Calculated properties

Calculations on CoHf2P in No. 11 (at the r2SCAN equilibrium geometry, lattice constants ordered b < a < c) with r2SCAN + Boltzmann transport with a constant mean free path (remark: not checked against measurements) yield an orbital magnetoresistance with the field perpendicular to the current (three-axis average, field × mean free path = 100 T nm) of 0.82 %, an orbital magnetoresistance with the field perpendicular to the current (three-axis average, field × mean free path = 1000 T nm) of 22 %, a longitudinal orbital MR ratio [ρ(B) − ρ(0)]/ρ(0) at Bℓ = 100 T nm, three-axis mean of 0.40 % and a longitudinal orbital MR ratio [ρ(B) − ρ(0)]/ρ(0) at Bℓ = 1000 T nm, three-axis mean of 9.6 %.
Calculations on B2La3N4 in No. 71 (r2SCAN-relaxed structure, a < b < c) with r2SCAN with spin–orbit coupling + Boltzmann transport with a constant mean free path (remark: not checked against measurements) yield an orbital magnetoresistance with the field perpendicular to the current (three-axis average, field × mean free path = 100 T nm) of 0.36 %, an orbital magnetoresistance with the field perpendicular to the current (three-axis average, field × mean free path = 1000 T nm) of 15 %, a longitudinal orbital MR ratio [ρ(B) − ρ(0)]/ρ(0) at Bℓ = 100 T nm, three-axis mean of 0.089 % and a longitudinal orbital MR ratio [ρ(B) − ρ(0)]/ρ(0) at Bℓ = 1000 T nm, three-axis mean of 5.1 %.
Calculations on CaGe2Pt in No. 71 (r2SCAN-relaxed structure, a < b < c) with HSE06 + Boltzmann transport with a constant mean free path (remark: not checked against measurements) yield an orbital magnetoresistance with the field perpendicular to the current (three-axis average, field × mean free path = 100 T nm) of 2.2 %, an orbital magnetoresistance with the field perpendicular to the current (three-axis average, field × mean free path = 1000 T nm) of 49 %, a longitudinal orbital MR ratio [ρ(B) − ρ(0)]/ρ(0) at Bℓ = 100 T nm, three-axis mean of 1.3 % and a longitudinal orbital MR ratio [ρ(B) − ρ(0)]/ρ(0) at Bℓ = 1000 T nm, three-axis mean of 27 %.
With PBEsol + Boltzmann transport with a constant mean free path, we obtain for PSb3Zr5 in No. 193 (geometry optimized at the r²SCAN level) (remark: not checked against measurements) an orbital magnetoresistance with the field perpendicular to the current (three-axis average, field × mean free path = 100 T nm) of 4.1 %, an orbital magnetoresistance with the field perpendicular to the current (three-axis average, field × mean free path = 1000 T nm) of 91 %, a longitudinal orbital MR ratio [ρ(B) − ρ(0)]/ρ(0) at Bℓ = 100 T nm, three-axis mean of 2.5 % and a longitudinal orbital MR ratio [ρ(B) − ρ(0)]/ρ(0) at Bℓ = 1000 T nm, three-axis mean of 36 %.
With LAK + Boltzmann transport with a constant mean free path, we obtain for HgSnSr in No. 186 (geometry optimized at the r²SCAN level) (remark: not checked against measurements; its Fermi surface is small, so slight doping could change this greatly) an orbital magnetoresistance with the field perpendicular to the current (three-axis average, field × mean free path = 100 T nm) of 8.0 %, an orbital magnetoresistance with the field perpendicular to the current (three-axis average, field × mean free path = 1000 T nm) of 210 %, a longitudinal orbital MR ratio [ρ(B) − ρ(0)]/ρ(0) at Bℓ = 100 T nm, three-axis mean of 2.6 % and a longitudinal orbital MR ratio [ρ(B) − ρ(0)]/ρ(0) at Bℓ = 1000 T nm, three-axis mean of 24 %.
With r2SCAN + Boltzmann transport with a constant mean free path, we obtain for filled beta-Mn-type Mo3NPd2 (geometry optimized at the r²SCAN level) (remark: not checked against measurements) an orbital magnetoresistance with the field perpendicular to the current (three-axis average, field × mean free path = 100 T nm) of 3.7 %, an orbital magnetoresistance with the field perpendicular to the current (three-axis average, field × mean free path = 1000 T nm) of 89 %, a longitudinal orbital MR ratio [ρ(B) − ρ(0)]/ρ(0) at Bℓ = 100 T nm, three-axis mean of 2.3 % and a longitudinal orbital MR ratio [ρ(B) − ρ(0)]/ρ(0) at Bℓ = 1000 T nm, three-axis mean of 28 %.
With r2SCAN + Boltzmann transport with a constant mean free path, we obtain for SiSn3Zr5 in No. 193 (geometry optimized at the r²SCAN level) (remark: not checked against measurements) an orbital magnetoresistance with the field perpendicular to the current (three-axis average, field × mean free path = 100 T nm) of 4.0 %, an orbital magnetoresistance with the field perpendicular to the current (three-axis average, field × mean free path = 1000 T nm) of 79 %, a longitudinal orbital MR ratio [ρ(B) − ρ(0)]/ρ(0) at Bℓ = 100 T nm, three-axis mean of 1.9 % and a longitudinal orbital MR ratio [ρ(B) − ρ(0)]/ρ(0) at Bℓ = 1000 T nm, three-axis mean of 24 %.
With r2SCAN + Boltzmann transport with a constant mean free path, we obtain for Cu3Au-type Pt3Ti (geometry optimized at the r²SCAN level) (remark: not checked against measurements) an orbital magnetoresistance with the field perpendicular to the current (three-axis average, field × mean free path = 100 T nm) of 2.5 %, an orbital magnetoresistance with the field perpendicular to the current (three-axis average, field × mean free path = 1000 T nm) of 73 %, a longitudinal orbital MR ratio [ρ(B) − ρ(0)]/ρ(0) at Bℓ = 100 T nm, three-axis mean of 0.36 % and a longitudinal orbital MR ratio [ρ(B) − ρ(0)]/ρ(0) at Bℓ = 1000 T nm, three-axis mean of 5.9 %.
Calculations on cubic Sn3Y (geometry optimized at the r²SCAN level) with HSE06 + Boltzmann transport with a constant mean free path (remark: not checked against measurements) yield an orbital magnetoresistance with the field perpendicular to the current (three-axis average, field × mean free path = 100 T nm) of 2.5 %, an orbital magnetoresistance with the field perpendicular to the current (three-axis average, field × mean free path = 1000 T nm) of 53 %, a longitudinal orbital MR ratio [ρ(B) − ρ(0)]/ρ(0) at Bℓ = 100 T nm, three-axis mean of 1.8 % and a longitudinal orbital MR ratio [ρ(B) − ρ(0)]/ρ(0) at Bℓ = 1000 T nm, three-axis mean of 25 %.
With HSE06 + Boltzmann transport with a constant mean free path, we obtain for BNi4Y in No. 191 (geometry optimized at the r²SCAN level) (remark: not checked against measurements) an orbital magnetoresistance with the field perpendicular to the current (three-axis average, field × mean free path = 100 T nm) of 2.2 %, an orbital magnetoresistance with the field perpendicular to the current (three-axis average, field × mean free path = 1000 T nm) of 44 %, a longitudinal orbital MR ratio [ρ(B) − ρ(0)]/ρ(0) at Bℓ = 100 T nm, three-axis mean of 1.1 % and a longitudinal orbital MR ratio [ρ(B) − ρ(0)]/ρ(0) at Bℓ = 1000 T nm, three-axis mean of 22 %.
With HSE06 + Boltzmann transport with a constant mean free path, we obtain for D022 Ga3Hf in No. 139 (geometry optimized at the r²SCAN level) (remark: not checked against measurements) an orbital magnetoresistance with the field perpendicular to the current (three-axis average, field × mean free path = 100 T nm) of 0.60 %, an orbital magnetoresistance with the field perpendicular to the current (three-axis average, field × mean free path = 1000 T nm) of 25 %, a longitudinal orbital MR ratio [ρ(B) − ρ(0)]/ρ(0) at Bℓ = 100 T nm, three-axis mean of 0.27 % and a longitudinal orbital MR ratio [ρ(B) − ρ(0)]/ρ(0) at Bℓ = 1000 T nm, three-axis mean of 9.7 %.
With PBEsol + Boltzmann transport with a constant mean free path, we obtain for cubic Laves phase Ir2Lu (geometry optimized at the r²SCAN level) (remark: not checked against measurements) an orbital magnetoresistance with the field perpendicular to the current (three-axis average, field × mean free path = 100 T nm) of 4.8 %, an orbital magnetoresistance with the field perpendicular to the current (three-axis average, field × mean free path = 1000 T nm) of 90 %, a longitudinal orbital MR ratio [ρ(B) − ρ(0)]/ρ(0) at Bℓ = 100 T nm, three-axis mean of 1.4 % and a longitudinal orbital MR ratio [ρ(B) − ρ(0)]/ρ(0) at Bℓ = 1000 T nm, three-axis mean of 20 %.
With LAK + Boltzmann transport with a constant mean free path, we obtain for SnSr in No. 63 (geometry optimized at the r²SCAN level, axis convention c < a < b) (remark: not checked against measurements) an orbital magnetoresistance with the field perpendicular to the current (three-axis average, field × mean free path = 100 T nm) of 0.85 %, an orbital magnetoresistance with the field perpendicular to the current (three-axis average, field × mean free path = 1000 T nm) of 45 %, a longitudinal orbital MR ratio [ρ(B) − ρ(0)]/ρ(0) at Bℓ = 100 T nm, three-axis mean of 0.27 % and a longitudinal orbital MR ratio [ρ(B) − ρ(0)]/ρ(0) at Bℓ = 1000 T nm, three-axis mean of 6.9 %.
With LAK + Boltzmann transport with a constant mean free path, we obtain for IrLaSi3 in No. 107 (geometry optimized at the r²SCAN level) (remark: not checked against measurements) an orbital magnetoresistance with the field perpendicular to the current (three-axis average, field × mean free path = 100 T nm) of 0.79 %, an orbital magnetoresistance with the field perpendicular to the current (three-axis average, field × mean free path = 1000 T nm) of 30 %, a longitudinal orbital MR ratio [ρ(B) − ρ(0)]/ρ(0) at Bℓ = 100 T nm, three-axis mean of 0.33 % and a longitudinal orbital MR ratio [ρ(B) − ρ(0)]/ρ(0) at Bℓ = 1000 T nm, three-axis mean of 11 %.
Calculations on CdCu2Zr in No. 225 (geometry optimized at the r²SCAN level) with HSE06 + Boltzmann transport with a constant mean free path (remark: not checked against measurements) yield an orbital magnetoresistance with the field perpendicular to the current (three-axis average, field × mean free path = 100 T nm) of 1.1 %, an orbital magnetoresistance with the field perpendicular to the current (three-axis average, field × mean free path = 1000 T nm) of 53 %, a longitudinal orbital MR ratio [ρ(B) − ρ(0)]/ρ(0) at Bℓ = 100 T nm, three-axis mean of 0.22 % and a longitudinal orbital MR ratio [ρ(B) − ρ(0)]/ρ(0) at Bℓ = 1000 T nm, three-axis mean of 4.3 %.
Calculations on SiTa2 in No. 140 (geometry optimized at the r²SCAN level) with r2SCAN + Boltzmann transport with a constant mean free path (remark: not checked against measurements) yield an orbital magnetoresistance with the field perpendicular to the current (three-axis average, field × mean free path = 100 T nm) of 2.5 %, an orbital magnetoresistance with the field perpendicular to the current (three-axis average, field × mean free path = 1000 T nm) of 62 %, a longitudinal orbital MR ratio [ρ(B) − ρ(0)]/ρ(0) at Bℓ = 100 T nm, three-axis mean of 1.4 % and a longitudinal orbital MR ratio [ρ(B) − ρ(0)]/ρ(0) at Bℓ = 1000 T nm, three-axis mean of 25 %.
Calculations on Ca5Pb3 in No. 193 (geometry optimized at the r²SCAN level) with r2SCAN + Boltzmann transport with a constant mean free path (remark: not checked against measurements) yield an orbital magnetoresistance with the field perpendicular to the current (three-axis average, field × mean free path = 100 T nm) of 2.7 %, an orbital magnetoresistance with the field perpendicular to the current (three-axis average, field × mean free path = 1000 T nm) of 57 %, a longitudinal orbital MR ratio [ρ(B) − ρ(0)]/ρ(0) at Bℓ = 100 T nm, three-axis mean of 1.1 % and a longitudinal orbital MR ratio [ρ(B) − ρ(0)]/ρ(0) at Bℓ = 1000 T nm, three-axis mean of 12 %.
Calculations on Br3CsHg in No. 221 (geometry optimized at the r²SCAN level) with r2SCAN + Boltzmann transport with a constant mean free path (remark: not checked against measurements; without dispersion, so weakly bound layers or chains may lie too far apart) yield an orbital magnetoresistance with the field perpendicular to the current (three-axis average, field × mean free path = 100 T nm) of 3.1 %, an orbital magnetoresistance with the field perpendicular to the current (three-axis average, field × mean free path = 1000 T nm) of 81 %, a longitudinal orbital MR ratio [ρ(B) − ρ(0)]/ρ(0) at Bℓ = 100 T nm, three-axis mean of 0.20 % and a longitudinal orbital MR ratio [ρ(B) − ρ(0)]/ρ(0) at Bℓ = 1000 T nm, three-axis mean of 0.84 %.
Calculations on GaPtSc in No. 62 (at the r2SCAN equilibrium geometry, lattice constants ordered b < a < c) with r2SCAN + Boltzmann transport with a constant mean free path (remark: not checked against measurements) yield an orbital magnetoresistance with the field perpendicular to the current (three-axis average, field × mean free path = 100 T nm) of 2.2 %, an orbital magnetoresistance with the field perpendicular to the current (three-axis average, field × mean free path = 1000 T nm) of 50 %, a longitudinal orbital MR ratio [ρ(B) − ρ(0)]/ρ(0) at Bℓ = 100 T nm, three-axis mean of 0.95 % and a longitudinal orbital MR ratio [ρ(B) − ρ(0)]/ρ(0) at Bℓ = 1000 T nm, three-axis mean of 16 %.
Calculations on GeNi2Zn3 in No. 227 (geometry optimized at the r²SCAN level) with r2SCAN + Boltzmann transport with a constant mean free path (remark: not checked against measurements) yield an orbital magnetoresistance with the field perpendicular to the current (three-axis average, field × mean free path = 100 T nm) of 3.8 %, an orbital magnetoresistance with the field perpendicular to the current (three-axis average, field × mean free path = 1000 T nm) of 57 %, a longitudinal orbital MR ratio [ρ(B) − ρ(0)]/ρ(0) at Bℓ = 100 T nm, three-axis mean of 2.4 % and a longitudinal orbital MR ratio [ρ(B) − ρ(0)]/ρ(0) at Bℓ = 1000 T nm, three-axis mean of 37 %.
With HSE06 + Boltzmann transport with a constant mean free path, we obtain for hexagonal RuScSi (geometry optimized at the r²SCAN level) (remark: not checked against measurements) an orbital magnetoresistance with the field perpendicular to the current (three-axis average, field × mean free path = 100 T nm) of 1.3 %, an orbital magnetoresistance with the field perpendicular to the current (three-axis average, field × mean free path = 1000 T nm) of 49 %, a longitudinal orbital MR ratio [ρ(B) − ρ(0)]/ρ(0) at Bℓ = 100 T nm, three-axis mean of 0.97 % and a longitudinal orbital MR ratio [ρ(B) − ρ(0)]/ρ(0) at Bℓ = 1000 T nm, three-axis mean of 28 %.
With LAK + Boltzmann transport with a constant mean free path, we obtain for BaAlGeF in P4/nmm (r2SCAN structure) (remark: not checked against measurements) an orbital magnetoresistance with the field perpendicular to the current (three-axis average, field × mean free path = 100 T nm) of 7.2 %, an orbital magnetoresistance with the field perpendicular to the current (three-axis average, field × mean free path = 1000 T nm) of 220 %, a longitudinal orbital MR ratio [ρ(B) − ρ(0)]/ρ(0) at Bℓ = 100 T nm, three-axis mean of 5.4 % and a longitudinal orbital MR ratio [ρ(B) − ρ(0)]/ρ(0) at Bℓ = 1000 T nm, three-axis mean of 37 %.
Calculations on Ni3Sb in Pmmn (r2SCAN structure, axes a < c < b) with PBEsol + Boltzmann transport with a constant mean free path (remark: not checked against measurements) yield an orbital magnetoresistance with the field perpendicular to the current (three-axis average, field × mean free path = 100 T nm) of 1.3 %, an orbital magnetoresistance with the field perpendicular to the current (three-axis average, field × mean free path = 1000 T nm) of 33 %, a longitudinal orbital MR ratio [ρ(B) − ρ(0)]/ρ(0) at Bℓ = 100 T nm, three-axis mean of 0.81 % and a longitudinal orbital MR ratio [ρ(B) − ρ(0)]/ρ(0) at Bℓ = 1000 T nm, three-axis mean of 17 %.
With r2SCAN with spin–orbit coupling + Boltzmann transport with a constant mean free path, we obtain for YPd5Al2 in I4/mmm (r2SCAN structure) (remark: not checked against measurements) an orbital magnetoresistance with the field perpendicular to the current (three-axis average, field × mean free path = 100 T nm) of 0.83 %, an orbital magnetoresistance with the field perpendicular to the current (three-axis average, field × mean free path = 1000 T nm) of 30 %, a longitudinal orbital MR ratio [ρ(B) − ρ(0)]/ρ(0) at Bℓ = 100 T nm, three-axis mean of 0.30 % and a longitudinal orbital MR ratio [ρ(B) − ρ(0)]/ρ(0) at Bℓ = 1000 T nm, three-axis mean of 10 %.
Calculations on GaPd2Sc in No. 225 (geometry optimized at the r²SCAN level) with HSE06 + Boltzmann transport with a constant mean free path (remark: not checked against measurements; the lattice has imaginary phonons at 295 K in one or more functionals) yield an orbital magnetoresistance with the field perpendicular to the current (three-axis average, field × mean free path = 100 T nm) of 0.90 %, an orbital magnetoresistance with the field perpendicular to the current (three-axis average, field × mean free path = 1000 T nm) of 26 %, a longitudinal orbital MR ratio [ρ(B) − ρ(0)]/ρ(0) at Bℓ = 100 T nm, three-axis mean of 0.29 % and a longitudinal orbital MR ratio [ρ(B) − ρ(0)]/ρ(0) at Bℓ = 1000 T nm, three-axis mean of 8.0 %.
Calculations on B2Ni7Y3 in No. 194 (geometry optimized at the r²SCAN level) with HSE06 + Boltzmann transport with a constant mean free path (remark: not checked against measurements) yield an orbital magnetoresistance with the field perpendicular to the current (three-axis average, field × mean free path = 100 T nm) of 2.9 %, an orbital magnetoresistance with the field perpendicular to the current (three-axis average, field × mean free path = 1000 T nm) of 51 %, a longitudinal orbital MR ratio [ρ(B) − ρ(0)]/ρ(0) at Bℓ = 100 T nm, three-axis mean of 1.5 % and a longitudinal orbital MR ratio [ρ(B) − ρ(0)]/ρ(0) at Bℓ = 1000 T nm, three-axis mean of 20 %.
With LAK + Boltzmann transport with a constant mean free path, we obtain for Pd4S in No. 114 (geometry optimized at the r²SCAN level) (remark: not checked against measurements) an orbital magnetoresistance with the field perpendicular to the current (three-axis average, field × mean free path = 100 T nm) of 1.4 %, an orbital magnetoresistance with the field perpendicular to the current (three-axis average, field × mean free path = 1000 T nm) of 38 %, a longitudinal orbital MR ratio [ρ(B) − ρ(0)]/ρ(0) at Bℓ = 100 T nm, three-axis mean of 0.61 % and a longitudinal orbital MR ratio [ρ(B) − ρ(0)]/ρ(0) at Bℓ = 1000 T nm, three-axis mean of 13 %.
With LAK + Boltzmann transport with a constant mean free path, we obtain for RuSb3Zr5 in No. 193 (geometry optimized at the r²SCAN level) (remark: not checked against measurements) an orbital magnetoresistance with the field perpendicular to the current (three-axis average, field × mean free path = 100 T nm) of 6.9 %, an orbital magnetoresistance with the field perpendicular to the current (three-axis average, field × mean free path = 1000 T nm) of 120 %, a longitudinal orbital MR ratio [ρ(B) − ρ(0)]/ρ(0) at Bℓ = 100 T nm, three-axis mean of 4.2 % and a longitudinal orbital MR ratio [ρ(B) − ρ(0)]/ρ(0) at Bℓ = 1000 T nm, three-axis mean of 45 %.
With r2SCAN with spin–orbit coupling + Boltzmann transport with a constant mean free path, we obtain for I3La4Si4 in No. 12 (r²SCAN geometry, b < c < a setting) (remark: not checked against measurements; without dispersion, so weakly bound layers or chains may lie too far apart) an orbital magnetoresistance with the field perpendicular to the current (three-axis average, field × mean free path = 100 T nm) of 3.7 %, an orbital magnetoresistance with the field perpendicular to the current (three-axis average, field × mean free path = 1000 T nm) of 98 %, a longitudinal orbital MR ratio [ρ(B) − ρ(0)]/ρ(0) at Bℓ = 100 T nm, three-axis mean of 2.6 % and a longitudinal orbital MR ratio [ρ(B) − ρ(0)]/ρ(0) at Bℓ = 1000 T nm, three-axis mean of 40 %.
Calculations on BiPd in No. 194 (geometry optimized at the r²SCAN level) with PBEsol + Boltzmann transport with a constant mean free path (remark: not checked against measurements) yield an orbital magnetoresistance with the field perpendicular to the current (three-axis average, field × mean free path = 100 T nm) of 0.89 %, an orbital magnetoresistance with the field perpendicular to the current (three-axis average, field × mean free path = 1000 T nm) of 27 %, a longitudinal orbital MR ratio [ρ(B) − ρ(0)]/ρ(0) at Bℓ = 100 T nm, three-axis mean of 0.39 % and a longitudinal orbital MR ratio [ρ(B) − ρ(0)]/ρ(0) at Bℓ = 1000 T nm, three-axis mean of 11 %.
Calculations on CuGe4Zr2 in No. 63 (geometry optimized at the r²SCAN level, axis convention c < a < b) with r2SCAN + Boltzmann transport with a constant mean free path (remark: not checked against measurements) yield an orbital magnetoresistance with the field perpendicular to the current (three-axis average, field × mean free path = 100 T nm) of 3.4 %, an orbital magnetoresistance with the field perpendicular to the current (three-axis average, field × mean free path = 1000 T nm) of 75 %, a longitudinal orbital MR ratio [ρ(B) − ρ(0)]/ρ(0) at Bℓ = 100 T nm, three-axis mean of 1.6 % and a longitudinal orbital MR ratio [ρ(B) − ρ(0)]/ρ(0) at Bℓ = 1000 T nm, three-axis mean of 20 %.
With r2SCAN with spin–orbit coupling + Boltzmann transport with a constant mean free path, we obtain for La2Al3Ge4 in Cmce (r2SCAN structure, axes a < c < b) (remark: not checked against measurements) an orbital magnetoresistance with the field perpendicular to the current (three-axis average, field × mean free path = 100 T nm) of 3.0 %, an orbital magnetoresistance with the field perpendicular to the current (three-axis average, field × mean free path = 1000 T nm) of 63 %, a longitudinal orbital MR ratio [ρ(B) − ρ(0)]/ρ(0) at Bℓ = 100 T nm, three-axis mean of 1.2 % and a longitudinal orbital MR ratio [ρ(B) − ρ(0)]/ρ(0) at Bℓ = 1000 T nm, three-axis mean of 20 %.